First-principles data

the gas-phase reaction Si(iPr)(OMe)3 → SiH(OMe)3 + propene / PBE0-D3(BJ) (remark: not checked against measurements) / ΔH(298 K) of reaction: 132.4 kJ/mol / reaction entropy at a temperature of 298 K and a pressure of 1 bar: 180 J/(mol K)
the reaction Si2H6* → 2 SiH3* on Rh(111) precovered with 6.0 Cl per nm², 1.01 nm² cell / harmonic transition-state theory on optB88-vdW//rev-vdW-DF2 (remark: the same calculation in rev-vdW-DF2 missed its lab check on clean surfaces' barriers; the path may rise further; only an estimate, as no saddle converged; further bonds break past the saddle) / log10 of the reactive uptake coefficient at 300 °C, excluding site blocking by the layer: -0.1
a-SiO2 with a Si-CH3 coverage of 4.1 nm⁻², reaction HfCl4 → HfCl3* + Cl* (opening one of the surface's Si-O bonds), 1.45 nm² cell / r²SCAN+rVV10 (remark: may include the release of crowding strain; one patch of a glass that a learned potential made; the slab may have a lower form) / length of the new Hf-O bond in the product: 1.89 Å / length of the new Cl-Si bond in the product: 2.05 Å
reaction cyclo[CCCHCHCH]* → CCHCHCHC* on Si-terminated ZrSi2(021) (axes c < a < b) / RPBE//rev-vdW-DF2 (remark: not checked against measurements) / reaction energy with each species adsorbed separately: 0.76 eV
Si-terminated CoSi2(111) with additional Si adatoms on top, 1.12 nm² cell / r²SCAN+rVV10//rev-vdW-DF2 (remark: not checked against measurements) / average formation energy per adsorbate with respect to SiH4 and H2 gases, 0.9 adsorbates/nm²: -0.31 eV / average formation energy per adsorbate with respect to SiH4 and H2 gases, 16.1 adsorbates/nm²: -0.32 eV / average formation energy per adsorbate with respect to SiH4 and H2 gases, 21.5 adsorbates/nm²: 0.23 eV
CH3C(CH)OH adsorbed on Ru(10-11) / rev-vdW-DF2 / net adsorbate charge (Bader partitioning of the electron density): -0.48 e / adsorption-induced work function change at a coverage of one adsorbate per 0.93 nm²: -0.67 eV / ω_max of the adsorbate (harmonic): 3345 cm^-1
amorphous Ta2O5 with 4.7 OH per nm², carrying the product of O-H* + Ru(EtCp)2 → O-Ru(EtCp)* + EtCpH, reaction Ru(EtCp)* + H2 → RuH* + EtCpH, 1.27 nm² cell / ωB97M-V//r²SCAN+rVV10 (remark: not checked against measurements; a lower path may exist; one patch of a glass that a learned potential made; the adsorbed molecule has a nearly broken bond; the saddle covers only part of the step; the slab has a lower form) / surface reaction barrier starting from the adsorbed state: 1.59 eV
RP-structured Sr2TiO4, (001) film at +2% biaxial strain, space group Fmm2, the ideal Ruddlesden-Popper cell's axes a ≤ b / PBEsol (remark: the same calculation in PBEsol on the r2SCAN+rVV10 structure missed its lab check) / optical dielectric constant along the a axis: 5.02 / high-frequency dielectric constant along b: 5.02 / clamped-ion dielectric constant in the c direction: 4.84
3-atom In cluster on a single sheet of h-BN, lowest flat-lying form / r²SCAN+rVV10 / minimum In-In interatomic distance in the cluster: 2.90 Å / shortest bond length to surface N: 3.56 Å / sum of the Bader charges of the cluster atoms: 0.09 e / net spin magnetization of the cluster by Hirshfeld partitioning: 2.8 Bohr magnetons / binding energy of the cluster to the surface, relative to the free cluster in the same frozen geometry (positive if bound): 0.48 eV
amorphous InGaZnO4 of low density (5.24 g/cm³), Ga atom (neighbours O at 1.85, 1.88, 2.02 and 2.09 Å; H at 1.68 Å; nearest metal Zn at 3.13 Å; 1.68 Å from the defect) at an O vacancy holding one H (charge -1; as H on metal; the missing O was bonded to 1 In, 1 Ga and 1 Zn; nearest metals Zn at 1.5 Å, Ga at 1.9 Å, In at 2.2 Å, Zn at 2.7 Å and In at 3.1 Å) / HSE06 ΔSCF on r²SCAN geometries (remark: not checked against measurements; a learned potential made the glass; metals trap two of the electrons, and in HSE06 such forms are almost never as stable as charge +1; without the cell's charged background, about 0.2 eV higher per unit of positive charge) / Ga 2p core-level binding energy shift relative to the Ga average in the defect-free film: -0.16 eV
amorphous multicomponent oxide with In, Ga and Zn cations in a mole ratio of 2:1:2, In atom (neighbours O at 1.97, 2.04, 2.13 and 2.17 Å; nearest metal In at 3.16 Å; 2.5 Å from the defect) at an O vacancy (charge +1; the missing O was bonded to 1 In and 3 Zn; nearest metals Zn at 1.6 Å, Zn at 1.9 Å, In at 2.5 Å, Zn at 3.2 Å and Zn at 3.5 Å) / r2SCAN (remark: a learned potential made the glass; this form is never the stable one in HSE06) / N_s↑ − N_s↓ in the atom's PAW sphere: 0.006 electrons / p spin population ρ_p inside the atom's PAW sphere: 0.008 electrons / local d spin magnetization in the PAW sphere: 0.005 electrons
bare Pt(111) following iodine adsorption, 11.2 × 10¹⁴ cm⁻² I added, reaction 1/2 I2(g) → I(surface), 0.80 nm² cell / r²SCAN+rVV10 (remark: this method missed its lab check; a rebuilt layer, which a real surface needn't reach; r2SCAN+rVV10's magnetism here may be an artefact) / ΔE_r averaged over coverage from 0 to this value: -1.09 eV / mean reaction energy between 7.5 nm⁻² and this coverage: -0.42 eV
elemental silicon in Fd-3m, interstitial iron atom at the Frank partial dislocation bounding an extrinsic stacking fault, Burgers vector 1/3⟨111⟩, line along ⟨110⟩, fault plane (111), core structure: 5/7 ring, with every atom fourfold, one defect per 15.4 Å of line / r2SCAN (remark: an electronic state is unsure) / d_NN(Fe), bulk, q = +1: 2.41 Å / Lowdin charge of Fe, bulk defect in charge state +1: 0.77 e / Hirshfeld-projected atomic moment of iron in the bulk for defect charge +1: 2.46 Bohr magnetons
substitutional defect Nb_Zr in an unsupported 1T-ZrS2 sheet one monolayer thick / HSE06 (remark: such sites, shapes and spins missed their lab check) / total spin magnetization for charge state -1: 2 Bohr magnetons / nearest-neighbor distance of the Nb atom (to S) in the -1 charge state: 2.54 Å / Bader charge of the Nb atom in charge state -1: 1.76 e / total spin magnetization for charge state -2: 3 Bohr magnetons / nearest-neighbor distance of the Nb atom (to S) in the -2 charge state: 2.58 Å / Bader charge of the Nb atom in charge state -2: 1.62 e
third transition state in the aqueous cleavage of the Ge-Si bond of Ge(OSiH3)3-SiH3 (a cluster model of SiGe under its native oxide) by HF2⁻, 3 further explicit waters, etchant at 1 mol/L, associative path; at this point: Ge-Si breaks and H transfer / B3LYP-D4/C-PCM / internuclear distance of the scissile Ge–Si bond to the leaving group: 3.303 Å / imaginary-mode frequency ν_i (magnitude): 152 cm^-1
H interstitial in 1:3:6 (In:Ga:Zn) amorphous In-Ga-Zn oxide, charge -1, with H bonded to Ga at 1.60 Å, Zn at 1.91 Å, and 2.45 Å from the nearest O / r2SCAN (remark: a learned potential made the glass; this method's wavenumbers just missed their lab check) / wavenumber of the stiffest harmonic H mode: 1722 cm^-1 / Bader charge of H: -0.44 e
one Cr atom on free-standing pristine monolayer 1T-PtSe2, at the transition state for passing through / r²SCAN+rVV10 / sheet distortion energy (E_dist): 4.54 eV
gas-phase reaction CuCp(N2) → CuCp + N2 / PBE0-D3(BJ) (remark: this method missed its lab check) / bond dissociation enthalpy at 298 K: 117.9 kJ/mol / reaction entropy at a temperature of 298 K and a pressure of 1 bar: 142 J/(mol K)
methyl-terminated OSG (SiCOH) with Me/Si ≈ 0.67 (Si27C18O45H54 cell), reaction Si-CH3 + NH3 → Si-NH2 + CH4 of one molecule with one Si-CH3 bond, at one 1.83 Å bond picked for a low transition state, with the attacked Si bonded to 3 O and 1 C, and the leaving C to 3 H and 1 Si at angles of 110°, 110° and 113° to the bond / r²SCAN+rVV10 (remark: the glass is a bond-switching model) / calculated band gap E_g at Γ of the pristine host (no molecule present): 6.13 eV / calculated zone-centre energy gap of the cell before the neighbouring molecule reacts: 5.30 eV / calculated Γ-point band gap of the cell at the transition state: 3.96 eV / calculated product-state energy gap of the cell at the Gamma point: 5.08 eV
In(C5H7O2)(OH)(H2O)3⁺ (aq), octahedral, singlet, ligand bound by 2 carbonyl O; ligand, in any protonation state: acetylacetonate / B3LYP-D4/C-PCM with 12 explicit outer waters / mean bond length from In to the ligand's carbonyl O: 2.174 Å / ⟨r(In–O_OH)⟩: 2.085 Å / average indium–water bond length: 2.238 Å / count of donated hydrogen bonds to outer-sphere water: 6 / H-bond count with outer waters (solute as acceptor): 5
wurtzite zinc monoxide in P63mc, Ti_Zn center, charge +2, no free-carrier scattering, 1e20 defects/cm³, averaged over directions / PBEsol (partly with r²SCAN force constants) + T-matrix and Boltzmann transport (remark: the same calculation in r2SCAN missed its lab check on dopants that give free carriers) / lattice thermal conductivity κ_L at 300 K in the mass-only approximation for defect scattering: 45.4 W/m-K
an extra Ag atom in amorphous Ta2N, relaxed from the largest voids, mean over sites / r2SCAN (remark: a learned potential made the glass) / net Bader charge on Ag in the relaxed resting position: -0.75 e / V_Bader(Ag) at the energy minimum: 18.7 Å^3 / magnetic moment of Ag at rest: 0.0 Bohr magnetons / first-neighbour distance of the Ag atom at its local energy minimum: 2.53 Å
the reaction iPr-amd* + HCOOH* → HiPr-amd* + HCOO* on Cu(111), HiPr-amd: N,N'-diisopropylacetamidine, iPr-amd: N,N'-diisopropylacetamidinate / RPBE//rev-vdW-DF2 (remark: not checked against measurements) / reaction energy with each species adsorbed separately: -0.71 eV
pristine TiN(100), reaction Hf(NMe2)4 → C8H23HfN4* + H* (by C-H scission, on the surface's metal atoms; Hf(NMe2)4 = tetrakis(dimethylamido)hafnium) at a full inhibitor layer of aniline (bound by aniline → C6H6N* + ½ H2; 4.5 per nm²), 1.78 nm² cell / rev-vdW-DF2//r²SCAN+rVV10 (remark: not checked against measurements; from a constrained structure, not a true saddle; its electronic state is in doubt) / surface reaction barrier starting from the adsorbed state: 3.59 eV
wurtzite-type GaN with zinc substituted on 4.17% and tantalum on 2.08% of the cation sites, stress-free, one quasi-random Ga45Zn2TaN48 cell / r²SCAN+rVV10 / mean BEC of N perpendicular to c: -2.64 e / mean Born dynamical charge of N along [0001] or [001] (c axis): -2.79 e
Cu + Hf system (two neutral atoms in free space), lowest electronic state found, positive if the Hf end is positive / scalar-relativistic r²SCAN / μ(R = 0.8 Å): 3.85 D / μ(R = 0.9 Å): 3.99 D / μ(R = 1 Å): 4.13 D / μ(R = 1.1 Å): 4.12 D / μ(R = 1.2 Å): 3.98 D / μ(R = 1.3 Å): 3.83 D
zincblende boron monoarsenide, La_B center / r²SCAN with HSE06 band edges / maximum stable charge state, q_max: 1 e / lowest stable charge state: 0.00 e
polar orthorhombic (Pca21) ZrO2 with La on 12.5% of the cation sites and F on 6.25% of the anion sites, stress-free, one quasi-random Zr28La4O60F4 cell, uniform polarization reversal with oxygen crossing the cation planes, through Pbcm / r²SCAN+rVV10 (remark: not checked against measurements) / ferroelectric switching barrier: 130.6 meV per formula unit / energy offset of the reversed-polarization state from the starting state, without dopant migration: 15.0 meV per formula unit / spontaneous polarisation along c, taken as half the switched charge: 66.1 μC/cm2
polar orthorhombic ZrO2 (No. 29) with Y on 6.25% of cation sites, filling adjacent cation planes perpendicular to the b axis one after another, and compensating vacancies on 1.56% of O sites, stress-free, Zr30Y2O63 cell, uniform polarization reversal with the polar and spacer layers swapping roles / PBEsol (remark: not checked against measurements) / ferroelectric switching barrier: 28.0 meV per formula unit / energy offset of the reversed-polarization state from the starting state, without dopant migration: 10.1 meV per formula unit / spontaneous polarisation along c, taken as half the switched charge: 48.7 μC/cm2
interstitial H near the interface of Si3N4 on the polar faces of Al0.25Ga0.75N, 5.8 Å into the Al0.25Ga0.75N from interface 2, the N face, (000-1), of Al0.25Ga0.75N against Si3N4, bonded to 1 N at charge +1, bonded to 3 Al at charge -1, Fermi level at the VBM of Al0.25Ga0.75N, against H2 molecules / HSE06 (remark: one site in one model; not checked against measurements) / formation energy of the defect with charge q = +1: -1.76 eV
beta-trisilicon tetranitride, (P_Si + O_N) complex, charge +1, spin 1/2, on the N site with 3 Si at a mean 1.73 Å, about Cs symmetry, nucleus: N with 3 Si at 1.74 to 1.75 Å, 2.61 Å from the atom with the most spin / HSE06 (remark: this charge is never the stable one) / p contribution to the site's PAW-sphere spin magnetisation: 0.036 electrons
hydrogenated a-SiCN containing 39 atom % H (Si36N22C28H54 supercell), reaction Si-C + HCl → Si-Cl + H-C of one molecule with one Si-C bond, at one 1.91 Å bond picked as typical, with the attacked Si bonded to 1 N and 3 C, and the leaving C to 4 Si at angles of 99°, 102° and 108° to the bond / PBE0-D3(BJ) on r²SCAN+rVV10 geometries (remark: the same calculation in r2SCAN+rVV10 missed its lab check on reaction energies; the glass is a bond-switching model; the molecule splits at another bond first) / net reaction energy E_rxn (reference: molecule in vacuum and empty glass matrix, negative values favorable): 0.27 eV